Computed values

As3 Ge1 La2 Pt4 (P-4m2, No. 115) | r2SCAN | Ge quadrupolar coupling constant C<sub>Q</sub> (absolute value): 36.5 MHz | Ge NQR frequency ν<sub>NQR</sub> (highest line): 6.08 MHz